First-principles data

Within r²SCAN+rVV10, Sr2BeAl (space group R3m) (remark: the magnetic order is undecided) is found to have a magnetic moment of 0.15 μ_B/atom.